Calculated properties

PBEsol ΔSCF on r²SCAN+rVV10 geometries gives a surface O atom (bonded to 3 Hf, and to C of the adsorbate; 1.5 Å below the adsorbate-free surface's top heavy atom) beside intact adsorbed CO2 on hydroxylated monoclinic HfO2(-111), with 2.3 terminal OH and 2.3 bridging OH per nm² (coverage 0.76 per nm²) (remark: its lab check passed, but had no case like this; at best metastable, as a reacted form is lower) a core-level O 1s binding energy (from the vacuum level of the adsorbate-free surface, calibrated to one measured line) of 537.28 eV and a core-level O 1s binding-energy shift (relative to the substrate's own line) of 1.94 eV.

r²SCAN ΔSCF on r²SCAN+rVV10 geometries predicts that a surface O atom (bonded to H and Zn, and to Si of the adsorbate; donating an H bond to O; 0.1 Å above the adsorbate-free surface's top heavy atom) beside reacted SiH2I2 (split into SiH2 (on O), I (on Zn) and I (on In)) on amorphous InGaZnO$_{4}$ surface at a coverage of 6.9 OH per nm² (adsorbed at a surface density of 0.86 × 10¹⁴ per cm²) (remark: its lab check passed, but had no case like this; one small patch, and a learned potential made the glass; the surface is metastable, as it has a lower form; other products may be lower) has a core-level O 1s binding energy (from the vacuum level of the adsorbate-free surface, calibrated to one measured line) of 536.79 eV, a core-level O 1s binding-energy shift (relative to the substrate's own line) of 2.25 eV, an initial-state part of the O 1s shift (relative to the substrate's own line) of 0.84 eV and a final-state (screening) part of the O 1s shift (relative to the substrate's own line) of 1.41 eV.

PBEsol ΔSCF on r²SCAN+rVV10 geometries gives a surface O atom (bonded to 2 Al, and to Hf of the adsorbate; 0.1 Å above the adsorbate-free surface's top heavy atom) beside the adsorbed product of the step HfCl4 → HfCl3* + Cl* on bare, unpassivated (0001) surface of the α polymorph of Al$_{2}$O$_{3}$ (adsorbed at a surface density of 0.73 × 10¹⁴ per cm²) (remark: its lab check passed, but had no case like this; the product may have lower forms) a core-level O 1s binding energy (from the vacuum level of the adsorbate-free surface, calibrated to one measured line) of 535.43 eV and a core-level O 1s binding-energy shift (relative to the substrate's own line) of -0.03 eV.

PBEsol ΔSCF on r²SCAN+rVV10 geometries predicts that an O atom (in C2H6InO3; bonded to O and In; accepting an H bond from O) of the adsorbed product of the step O-InMe2* + O3 → O-InMe(OOOMe)* (earlier: InMe3 binds at O-H and loses Me as CH4) on (101) surface of α-cristobalite SiO$_{2}$ with a single-silanol density of 4.9 nm⁻² (adsorbed at a surface density of 0.61 × 10¹⁴ per cm²) (remark: its lab check passed, but had no case like this; the product may have lower forms) has a core-level O 1s binding energy (from the vacuum level of the adsorbate-free surface, calibrated to one measured line) of 538.01 eV and a core-level O 1s binding-energy shift (relative to the substrate's own line) of 0.07 eV.

r²SCAN ΔSCF on r²SCAN+rVV10 geometries gives a surface O atom (bonded to 2 Zr, and to Hf of the adsorbate; 0.3 Å below the adsorbate-free surface's top heavy atom) beside the adsorbed product of the step O-H* + HfCl4 → O-HfCl3* + HCl on hydroxylated monoclinic ZrO$_{2}$(-111) surface (4.5 bridging OH/nm²) (adsorbed at a surface density of 0.75 × 10¹⁴ per cm²) (remark: its lab check passed, but had no case like this; the product may have lower forms) a core-level O 1s binding energy (from the vacuum level of the adsorbate-free surface, calibrated to one measured line) of 534.39 eV, a core-level O 1s binding-energy shift (relative to the substrate's own line) of -0.27 eV, an initial-state part of the O 1s shift (relative to the substrate's own line) of -0.29 eV and a final-state (screening) part of the O 1s shift (relative to the substrate's own line) of 0.02 eV.

RPBE ΔSCF on r²SCAN+rVV10 geometries predicts that an O atom (bonded to Ru, and to 2 Ru of the surface) of intact adsorbed RuO4 on Ru(0001)-p(2×2)-O (θ = 1/4, hcp sites) (adsorbed at a surface density of 0.99 × 10¹⁴ per cm²) (remark: its lab check passed, but had no case like this; partly dissociated, with a bond stretched by over 18%; at best metastable, as a reacted form is lower) has a core-level O 1s binding energy (from the Fermi level, calibrated to one measured line) of 530.02 eV.

PBEsol ΔSCF on r²SCAN geometries gives an O atom (bonded to 3 Hf at 2.07 to 2.16 Å; 2.0 Å from the defect's centre; 3.6 Å into the monoclinic HfO2(010) from the electrode's outer plane) at an O vacancy (2.0 Å into the monoclinic HfO2(010) from the electrode's outer plane) in a stack of metal-insulator-metal stack of monoclinic (010) HfO$_{2}$ with (001) TiN electrodes (remark: atoms' shifts narrowly missed their lab check; one small model of the interface; the stack has a lower, rebuilt form; the oxide's binding energies are probably too high) a core-level O 1s binding energy (from the Fermi level, calibrated to one measured line) of 531.07 eV.

r²SCAN ΔSCF on r²SCAN+rVV10 geometries predicts that an O atom (in C3H6O2; bonded to C, and to Si of the surface) of reacted EtCOOH (inserted into a surface Si-Si bond) on Si(100)-(2×1), with one H on each dimer atom (coverage 0.85 per nm²) (remark: other products may be lower) has a core-level O 1s binding energy (from the vacuum level of the adsorbate-free surface, calibrated to one measured line) of 536.37 eV.

r²SCAN ΔSCF on r²SCAN+rVV10 geometries gives an O atom (in MoO2; bonded to Mo, and to Rh of the surface) of the adsorbed product of the step MoO2Cl* → MoO2* + Cl* (earlier: MoO2Cl2 dissociates at its bond to Cl) on bare Rh(111) surface (adsorbed at a surface density of 1.01 × 10¹⁴ per cm²) (remark: its lab check passed, but had no case like this; the product may have lower forms) a core-level O 1s binding energy (from the Fermi level, calibrated to one measured line) of 529.39 eV.